With r2SCAN-D4/SMD//B3LYP-D4, we obtain for the aqueous oxidation of the Si-Ge bond of Si(GeH3)(OH)F-GeH3 (a cluster model of SiGe) by HO2⁻ (3 further explicit waters, etchant at 1 mol/L, multistep oxidation) (remark: this method missed its lab check) a Gibbs free energy of the product complex relative to the separated reactants at 25 °C of -480.2 kJ/mol.
Calculations on hydrolysis of the Si–Ge bond in the SiGe cluster model Si(GeH₃)(OH)₂-GeH₃ by H2O in aqueous solution (associative pathway in pure water, 2 extra explicit H2O) with LC-ωPBE-D3(BJ)/SMD//B3LYP-D4 (remark: this method missed its lab check) yield a Gibbs free energy of the product complex relative to the separated reactants at 25 °C of -72.2 kJ/mol.
With ωB97M-V/C-PCM//B3LYP-D4, we obtain for aqueous-phase Si–C scission by HF in the SiF₃-CH(SiH₃)₂ cluster model of SiC or SiCO (3 additional explicit water molecules, 1 M etchant, associative mechanism) (remark: this method missed its lab check) a Gibbs free energy of the product complex relative to the separated reactants at 25 °C of -61.6 kJ/mol.
With r2SCAN-D4/SMD//B3LYP-D4, we obtain for Ge-O bond breaking by HF₂⁻(aq) in GeO₂ modeled as a Ge(OGeH₃)(OH)₂-OGeH₃ cluster (3 additional explicit water molecules, 1 M etchant, associative mechanism) (remark: this method missed its lab check) a Gibbs free energy of the product complex relative to the separated reactants at 25 °C of -16.4 kJ/mol.
With PBE0-D3(BJ)/SMD//B3LYP-D4, we obtain for the cleavage of the Zr-O bond in ZrF₃-OSi(OH)₃ (a model cluster for Zr silicate) by aqueous H₃PO₄ (3 additional explicit H₂O, etchant at 1 mol L⁻¹, path starting with binding of the new group at the metal center) (remark: this method missed its lab check; includes the metal's uptake of water; the metal may hold too few waters; forms with a further bridge, which can be much lower, were left out) a Gibbs free energy of the product complex relative to the separated reactants at 25 °C of -74.8 kJ/mol.
With PBE0-D3(BJ)/SMD//B3LYP-D4, we obtain for the cleavage of the In-O bond in In(OH)₂(H₂O)-OSi(OH)₃ (a model cluster for In silicate) by aqueous HF (3 additional explicit H₂O, etchant at 1 mol L⁻¹, path starting with binding of the new group at the metal center) (remark: this method missed its lab check; includes the metal's uptake of water; the metal may hold too few waters; forms with a further bridge, which can be much lower, were left out) a Gibbs free energy of the product complex relative to the separated reactants at 25 °C of -38.4 kJ/mol.
With LC-ωPBE-D3(BJ)/SMD//B3LYP-D4, we obtain for HF/H₃O⁺-mediated cleavage of the Ge–N bond in aqueous solution (oxidised germanium nitride surface modelled as a GeF₃-NHGe(OH)₃ cluster) (associative mechanism, 3 additional explicit waters, preformed etchant complex at 1 mol/L) (remark: this method missed its lab check) a Gibbs free energy of the product complex relative to the separated reactants at 25 °C of -59.1 kJ/mol.